Calculated properties

Compound & Space group & Method & Onset of direct absorption at 1 per μm [eV] & Calculated onset above band gap [eV] & Onset of direct absorption at 10 per μm [eV] & Direct absorption at 589 nm [per μm] & Efficiency of an ideal solar cell 0.5 μm thick by direct absorption [%] \\
\hline
AmTe2O5Br & I4/mmm & r2SCAN+rVV10 shifted to the HSE06 gap & 3.15 & 0.15 & 5.16 & 0.00 & 1.8 \\